DFT results

| Formula | System | Functional | Remark | (+/−) defect level below the bottom of the conduction band [eV] |
|---|---|---|---|---|
| one Cl atom replacing one O atom in a-InGaZnO₄ at a reduced density of 5.24 g/cm³ | on a fourfold-coordinated O site with Zn (1.99, 2.00 Å) and In (2.05, 2.16 Å) neighbors in the defect-free host | hybrid DFT (HSE06) | a learned potential made the glass; not checked against measurements; one site in one model; the ion has left its site, so it's more like an interstitial near a neutral vacancy; includes a lasting rearrangement of the glass | -0.69 |